Calculated properties

| crystal | case | theory | remark | binding energy to a neighboring Ni vacancy (positive = attractive) [eV] |
|---|---|---|---|---|
| Zr on Ni's site in amorphous Ni55W45 | mean over sites | PBEsol on r2SCAN geometries | not checked against measurements; a learned potential made the glass; only 1 site gave a value; sites were chosen for an easy hop of the host's atom | -0.70 |
| amorphous Ni50Zr50 with one Ni atom replaced by Sn | mean of the per-site values | r2SCAN | not checked against measurements; a learned potential made the glass; some hops differ from the host atom's; only 2 sites gave a value; sites were chosen for an easy hop of the host's atom | 0.45 |